Calculated properties

According to rev-vdW-DF2, the (100) surface of HfPtPd2 (I4/mmm) (7.9 Å film) has an E_vac − EF of 4.6 eV.
According to HSE, a (100)-oriented surface of SrMnRhGe₂ (I4̄m2) (6.2 Å thin film) has an E_vac − EF of 3.7 eV.
At the MS-PBEl level, a neutral vacancy on the Se sublattice (VSe) (site 7 of 9) in Ti₂Sn₃SSe₉ (P1) (30-atom supercell, elemental reference states) (remark: doubtful: it includes the strain energy of another functional's geometry) shows a formation energy of 0.5 eV.
At the HSE level, a (110)-oriented surface of ordered Hf₀.₅Ti₀.₅Te₂ (Imma) (11.0 Å thin film) shows a theoretical energy gap of 0.3 eV.
At the GGA-PBEsol level, a (110)-oriented surface of VCrFe₂ (F4̄3m) (8.0 Å thin film) shows an E_vac − EF of 4.9 eV.
According to GGA-PBEsol, YCu₄P₂ (P4₂/mnm) has a DOS within ~0.4 eV of EF of 0.285 states/eV per atom, a polycrystalline shear modulus in the Voigt-Reuss-Hill approximation of 66.87 GPa, a Young's modulus E in the Hill approximation of 173.2 GPa, an elastic constant C11 of 210.0 GPa, an elastic constant C12 of 119.0 GPa and an elastic constant C13 of 90.82 GPa.
According to r²SCAN, a (101̄0)-oriented surface of Hf₆ZrTi₂ (P6/mmm) (8.4 Å thin film) has an E_vac − EF of 3.3 eV.
At the HSE level, Mo₃Ti₂S₅Se₅ (Cm) (remark: doubtful: it includes the strain energy of another functional's geometry) shows a formation energy from the elements of -0.9 eV/atom.
At the HSE12s level, a substitutional Ag impurity at the Cu site (AgCu) (site 1 of 3) in Zr₂NiCu₃Si₄ (P4̄m2) (1 in every 12 substituted) shows a DOS within ~0.4 eV of EF of 0.202 states/eV per atom.
At the r²SCAN level, the (001) surface of NaScGe2O6 (C2/c) (8.0 Å film) shows an electron affinity (EA) of 3.7 eV.
At the r²SCAN level, neutral interstitial H (Hᵢ) in Sc₄Sb₃Se (Cmmm) (32-atom host supercell) shows a DOS within ~0.4 eV of EF of 0.294 states/eV per atom.
At the r²SCAN level, a (112̄0)-oriented surface of WSiC₂ (R3m) (7.7 Å thin film) shows an E_vac − EF of 4.6 eV.